Computed values

formula, symmetry, case, method, result
w-aluminum nitride, -, Cr interstitial (Cr_i), DD-RSH-CAM, "distance from the Cr atom to its nearest neighbour, N (charge +3) 1.94 Å; distance from the Cr atom to its nearest neighbour, N (charge +2) 2.03 Å; distance from the Cr atom to its nearest neighbour, N (charge +1) 2.11 Å; distance from the Cr atom to its nearest neighbour, N (charge 0) 2.14 Å; distance from the Cr atom to its nearest neighbour, N (charge -2) 1.95 Å"
Al3N4Y, "Cm, #8", "Cr substituting for Y (Cr_Y), alloy with ordered site occupancies", HSE06, "distance from the Cr atom to its nearest neighbour, N (charge +2) 1.76 Å; displacement of the Cr atom from the lattice site (charge +2) 0.04 Å; distance from the Cr atom to its nearest neighbour, N (charge +1) 1.81 Å; displacement of the Cr atom from the lattice site (charge +1) 0.02 Å; distance from the Cr atom to its nearest neighbour, N (charge 0) 1.92 Å; displacement of the Cr atom from the lattice site (charge 0) 0.03 Å"
alpha-Si3N4, P31c, interstitial Cr, HSE06, "distance from the Cr atom to its nearest neighbour, N (charge +2) 2.13 Å; distance from the Cr atom to its nearest neighbour, N (charge -3) 2.25 Å"
ScAl7N8, Cm, "Cr on Al's site, an ordered alloy, on the 2a site with 4 N neighbours at a mean 1.91 Å", r2SCAN, "distance from the Cr atom to its nearest neighbour, N (charge 0) 1.95 Å; displacement of the Cr atom from the lattice site (charge 0) 0.12 Å; distance from the Cr atom to its nearest neighbour, N (charge -1) 2.06 Å; displacement of the Cr atom from the lattice site (charge -1) 0.09 Å; distance from the Cr atom to its nearest neighbour, N (charge -2) 2.12 Å; displacement of the Cr atom from the lattice site (charge -2) 0.15 Å"
boron nitride, "F-43m, #216", Cr interstitial (Cr_i), HSE06, "distance from the Cr atom to its nearest neighbour, N (charge +3) 1.85 Å; distance from the Cr atom to its nearest neighbour, B (charge +2) 1.83 Å; distance from the Cr atom to its nearest neighbour, B (charge +1) 1.79 Å; distance from the Cr atom to its nearest neighbour, B (charge 0) 1.78 Å; distance from the Cr atom to its nearest neighbour, B (charge -2) 1.81 Å"
Al7InN8, "Cm, #8", "Cr substituting for Al (Cr_Al), chemically ordered alloy, 4b site, 4 N neighbors, mean bond length 1.89 Å", r2SCAN, "distance from the Cr atom to its nearest neighbour, N (charge +1) 1.84 Å; displacement of the Cr atom from the lattice site (charge +1) 0.02 Å; distance from the Cr atom to its nearest neighbour, N (charge 0) 1.93 Å; displacement of the Cr atom from the lattice site (charge 0) 0.06 Å; distance from the Cr atom to its nearest neighbour, N (charge -1) 2.03 Å; displacement of the Cr atom from the lattice site (charge -1) 0.14 Å"